{"compound": "periclase (MgO)", "system": "Li_Mg–Ti_Mg, net charge 0, electron spin 1/2, roughly Cs local symmetry", "method": "DD-PBE0 on HSE06 geometries", "integrated spin density summed over all Li sites [electrons]": 0.00, "integrated spin density summed over all Mg sites [electrons]": 0.01, "integrated spin density summed over all O sites [electrons]": 0.10, "integrated spin density summed over all Ti sites [electrons]": 0.90}